{"compound": "TiAuAl", "space_group": "F-43m", "method": "r2SCAN", "shear modulus [GPa]": 61, "Young modulus [GPa]": 159}
{"compound": "Co₂ZnRb₂S₄", "space_group": "P4₂/nnm", "method": "r2SCAN", "maximum altermagnetic splitting ΔE_max [eV]": 0.21, "mean altermagnetic band splitting [eV]": 0.067, "energy gain of the most stable altermagnetic configuration over the lowest non-altermagnetic one [meV per magnetic atom]": 0.8}
{"compound": "KCu3O4", "space_group": "P4/mmm", "method": "r²SCANh", "net magnetization [μB per atom]": 0.0}
{"compound": "AlCoNaH₅", "space_group": "P4/nmm", "method": "HSE06", "theoretical band gap [eV]": 0.9}
{"compound": "CdPb₂F₆", "space_group": "P-62m", "method": "PBE0", "theoretical minimum direct energy gap [eV]": 4.97, "ρ_calc [g/cm^3]": 8.30, "E_compound − E_competing phases [meV per atom]": 56}
{"compound": "LiEuF3", "space_group": "R-3c", "method": "r²SCAN+rVV10", "E_form [eV per atom]": -3.7}
{"compound": "CuLuSi", "space_group": "P6₃/mmc", "method": "r2SCAN", "ρ_calc [g/cm^3]": 8.44, "E_compound − E_competing phases [meV per atom]": 20, "E_coh [eV per atom]": 4.97, "DOS at the Fermi level [per eV per atom]": 0.37}
{"compound": "YNi3CuAl", "space_group": "P2/m", "method": "r2SCAN", "ρ_calc [g/cm^3]": 6.96, "E_compound − E_competing phases [meV per atom]": 8, "E_coh [eV per atom]": 4.71, "DOS at the Fermi level [per eV per atom]": 0.60}
{"compound": "CoSbAs", "space_group": "P2₁/c", "method": "r2SCAN", "E_form [eV per atom]": -0.2}
{"compound": "VScSr₂O₆", "space_group": "Fm-3m", "method": "HSE06", "theoretical minimum direct energy gap [eV]": 2.75}
{"compound": "Th₂Ho₂SiSe₃", "space_group": "P4/mmm", "method": "r2SCAN", "incompressibility [GPa]": 94}
{"compound": "Co₄O₉P₂Cl", "space_group": "Pmn2₁", "method": "r²SCAN+U", "maximum atomic magnetic moment μ_max [Bohr magnetons]": 2.71, "spontaneous magnetization [T]": 0.00}